formula  system  functional  remark  result
Si(100)-(2×1) with the dangling bond of every dimer atom saturated by one F  Al atom (in CH3AlCl; bonded to C and Cl, and to 2 F of the surface) of reacted AlMe2Cl (split into CH3AlClF (with F from the slab, on F) and CH3 (on Si)), coverage 0.85 per nm²  HSE06 ΔSCF on r2SCAN+rVV10 geometries  not checked against measurements; other products may be lower  core-level Al 2p3/2 binding-energy shift (relative to Al bonded to 2 C and Cl in gaseous AlMe2Cl) 0.42 eV
gas-phase negative ion formation via e⁻ + AlH2(CF3) → AlH(CF3) + H⁻  -  B2GP-PLYP-D3(BJ)//ωB97X-D3(BJ)  not checked against measurements  thermochemical threshold energy at 0 K 3.00 eV
OH-terminated α-quartz SiO2(0001) (9.7 geminal silanols/nm²)  etch step (*O)2Si(OH)2 + HF(g) → (*O)2SiF(OH) + H2O(g) (HF replacing OH), 1.44 nm² cell  r2SCAN+rVV10  -  zero-point correction to the activation barrier (from the adsorbed state) -0.05 eV; zero-point correction to the transition-state energy (relative to the separated reactants) 0.03 eV; zero-point correction to the adsorption energy before reaction 0.08 eV; zero-point correction to the reaction energy (from the separated reactants to the separated products) 0.00 eV
an adatom of Li on free-standing monolayer 2H-WS2  -  r2SCAN+rVV10  depends on the cell's size; not checked against measurements  binding energy of the free neutral atom to the sheet (positive if bound) 1.57 eV